Q: What does rev-vdW-DF2//r²SCAN+rVV10 give for the reaction N-H* + Ta(OEt)5 → N-Ta(OEt)4* + EtOH (first ligand exchange) on β-Si3N4(0001) with 6.0 NH2 and 6.0 NH per nm² (1.50 nm² cell) (remark: r2SCAN+rVV10 missed its lab check on barriers)?
A: The intrinsic activation energy (adsorbed state to transition state) is 0.79 eV, the saddle-point energy relative to the reactant asymptote is -0.42 eV, the back-reaction barrier from the surface-bound products is 0.15 eV and the overall kinetic barrier (largest E_later − E_earlier over all pairs of states, counting desorption) is 1.11 eV.

Task: estimate the RPBE//r²SCAN+rVV10 result for the reaction O-V(C5H5)* + H2O → O-V(OH)* + CpH (co-reactant's ligand exchange; following O-H* + VCp2 → O-V(C5H5)* + CpH; the grafted V is bonded to one O and one OH of the surface) on α-cristobalite SiO2(101) with 4.9 single silanols per nm² (1.63 nm² cell) (remark: r2SCAN+rVV10 missed its lab check on barriers; a lower path may exist).
Answer: ΔE‡ (from the adsorbed state) 1.23 eV, ΔETS with reactants at infinite separation as reference 0.88 eV, reverse reaction barrier measured from an intermediate 0.92 eV and overall kinetic barrier for reaction and desorption (largest cumulative climb between any state and a later one) 1.23 eV

Task: estimate the r²SCAN+rVV10 result for the etch step (*Ge)(*GeH)2Ge(OH) + H2O(g) + NH3(g) → (*GeH)2Ge(OH)2 + *GeH + NH3(g) (H2O breaking the Ge-Ge back bond, with NH3 as the proton's relay) on H-Ge(110) surface with each top Ge atom singly terminated (1.36 nm² slab model) (remark: this method missed its lab check on barriers; a higher saddle may lie on the way; the saddle covers only a later part of the step).
Answer: barrier height ΔE‡ above the adsorbed pre-reaction complex 1.82 eV and saddle-point energy relative to the separated-reactant asymptote 0.92 eV

Task: estimate the r²SCAN+rVV10 result for the etch step (*Si)2(*SiH)Si• + C2F6(g) → (*Si)2(*SiH)SiF + CF3(CF2)(g) (the dangling bond taking F from C2F6) on Si(100)-(2×1), with one H on each dimer atom (1.18 nm² cell) (remark: this method missed its lab check on barriers; semilocal DFT tends to lower or remove radicals' barriers).
Answer: barrier height ΔE‡ above the adsorbed pre-reaction complex 1.15 eV, saddle-point energy relative to the separated-reactant asymptote 0.89 eV, energy barrier for the back reaction from the adsorbed product complex 1.62 eV and overall barrier height (greatest energy of any state above any preceding one, desorption steps included) 1.15 eV